Calculated properties

At the r2SCAN level, Mn<sub>3</sub>Pt<sub>2</sub> (space group P4/mmm) (+2% [100] uniaxial strain) (remark: not the ground state; doubtful) shows a volume of 15.1 Å³/atom. At the HSE06 level, anti-ThCr2Si2-type Gd<sub>2</sub>BiO<sub>2</sub> ((001) biaxial strain, ε = -2%) shows a volume of 20.3 Å³/atom. According to ωB97X, Na<sub>3</sub>AuSe<sub>2</sub> (space group R-3c) has a theoretical minimum direct band gap of 7.905 eV. At the PBEsol level, Zr2AuB2 (space group Cmmm) shows a B<sub>0</sub> of 174 GPa. According to LDA, ZrScRh<sub>10</sub> (space group C2/m) has an electronic density of states near the Fermi level (within about 0.4 eV) of 1.161 states/eV per atom. According to HSE06+D3, C<sub>3</sub>FN (space group P2<sub>1</sub>/m) has a frequency of the lowest Γ-point optical mode (negative values denote imaginary frequencies) of 43.29 cm-1. At the r2SCAN level, BaCF (space group C2/m) (+1.2% biaxial strain in the (001) plane) shows a frequency of the lowest Γ-point optical mode (negative values denote imaginary frequencies) of 56.08 cm-1, a mean clamped-ion dielectric constant of 2.771 and a static refractive index n(0) averaged over directions of 1.665. At the LDA level, LaRhAl<sub>4</sub>Si<sub>2</sub> (space group P4/mmm) shows a volume of 17.5 Å³/atom. According to r2SCAN, MgNiO2 (space group I41/amd) (-1% biaxial strain in the (001) plane) (remark: not the ground state) has a highest spin moment of any atom of 1.686 μB, a total energy per atom referenced to zero strain of 2.329 meV/atom and a mean biaxial stress (tension positive) of -4.160 GPa. At the r2SCAN level, LaCoP (space group I41md) (+0.8% biaxial strain in the (001) plane) shows a length of lattice vector a of 4.108 Å, a c-axis length of 13.49 Å, a crystal density of 6.677 g/cm3, a nearest-neighbor distance averaged over all atoms of 2.515 Å, a minimum distance from Co to its nearest neighbors of 2.293 Å and a largest Co–ligand distance in the first coordination shell of 2.320 Å. According to HSE06, InBiO<sub>4</sub> (space group P2/c) ((001) biaxial strain, ε = +3%) has a theoretical energy band gap of 1.04 eV. According to r²SCAN+D3(BJ), Ag2CdSnS2Se2 (space group C2) has a harmonic average of the effective mass of holes over crystal directions of 0.224 m0.